First-principles data

Task: estimate the MACE-MPA-0 (machine-learned potential) result for WPt2Ni in I4/mmm.
Answer: K0 302 GPa

Q: What does SCAN give for AlTaO4 in P2/c?
A: The calculated energy band gap is 4.11 eV.

Q: What does LDA give for a neutral silver vacancy in ScAgZn2 in Fm-3m (supercell of 32 atoms)?
A: The density of states N(E) averaged over approximately EF ± 0.4 eV is 0.458 states/eV per atom.

Q: What does vdW-DF3-opt1 give for the (11-20) YScAl2N4 surface in R3m (6.2 Å slab)?
A: The electron affinity χ is 2.60 eV.

Task: estimate the HSE06 result for the (001) SrP2 surface in P2_1/c (11.9 Å slab) (remark: doubtful: the run may have ended in a false, metastable or unconverged electronic or spin state).
Answer: electron work function 3.92 eV

Q: What does r2SCAN give for Zr4Ti2BSb2 in Amm2?
A: The volume is 19.3 Å3/atom.

Q: What does BLYP give for a neutral H interstitial in Fe8Al in I4/mmm (27-atom cell)?
A: The density of states N(E) averaged over approximately EF ± 0.4 eV is 1.004 states/eV per atom, the spin polarization near the Fermi level is -0.78 %, the total magnetization of the cell is 50.3 Bohr magnetons and the largest local magnetic moment (spin contribution) is 2.250 Bohr magnetons.

Q: What does LDA give for chromium on the copper site (site 2 of 2) in kesterite Cu2ZnGeTe4 (site fraction 1/8) (remark: doubtful: it includes the strain energy of another functional's geometry)?
A: The substitutional energy is 1.31 eV.

Q: What does PBEsol give for a neutral scandium vacancy (site 1 of 2) in ordered Sc0.5Ga0.25Al0.25N in Pm (supercell of 32 atoms) (remark: doubtful: the run may have ended in a false, metastable or unconverged electronic or spin state)?
A: The total magnetization of the cell is 1 Bohr magnetons and the largest local magnetic moment (spin contribution) is 0.583 Bohr magnetons.

Q: What does rVV10 give for a free-standing 2D crystal of InGa5Se2S4 in Cm (2 monolayers)?
A: The cleavage energy is 0.35 J/m2.

Q: What does HSE06 give for LaIr2Ge2 in P4/nmm?
A: The density of states N(E) averaged over approximately EF ± 0.2 eV is 0.458 states/eV per atom.

Task: estimate the HSE06 result for Ni3Pd3C2 in C2.
Answer: density of states N(E) averaged over approximately EF ± 0.4 eV 0.332 states/eV per atom and energy relative to the composition-weighted average of Ni3C and Pd3C in their R-3c forms 39.59 meV per atom

Q: What does DD-r²SCANH give for CdZn4Te5 in Cm?
A: The calculated largest gap near EF is 2.173 eV and the calculated E_gap (HOMO-LUMO) is 2.173 eV.

Q: What does PBEsol give for Y3PdAg2 in P4/mmm?
A: The volume is 22.2 Å3/atom.

Task: estimate the LDA result for In3Ga4PAs6 in Cm (remark: doubtful: it includes the strain energy of another functional's geometry).
Answer: E_f -0.28 eV/atom

Task: estimate the r2SCAN result for a (101)-oriented film of Ag2In (~8 Å thick ({610} of the parent cubic lattice), outermost In replaced by Au).
Answer: electron work function 4.39 eV